Computed values

amorphous InGaZnO4, H atom (of a hydroxyl; nearest O at 0.963 and 2.54 Å; its O has In at 2.12 Å (which has 6 O), In at 2.13 Å (6 O)) at interstitial H (charge +1; as a hydroxyl; nearest metals In at 2.6 Å, In at 2.7 Å, Ga at 3.0 Å, Ga at 3.0 Å and Zn at 3.4 Å)
functional: LAK on r2SCAN geometries
remark: such values missed their lab check, which had only other elements; a learned potential made the glass
nuclear quadrupole coupling constant C_Q of ²H: 0.312 MHz
ηQ: 0.07